Compound	Symmetry	Theory	Bulk modulus K [GPa]
Gd₂MoO₆	C2/c	r²SCAN+rVV10	125
Ti3Mo2Tc2	R-3m	r²SCAN	210
Sc6Pd7Al16	R3m	r²SCAN	117
CsNbTe2	P63/mmc	r²SCAN	44